rev-vdW-DF2 predicts that atomic I adsorbed on Ru(0001) precovered with 2.9 tmm per nm² (1.02 nm² cell, tmm: trimethylenemethane) has a shortest bond from adsorbate I to surface Ru of 2.78 Å.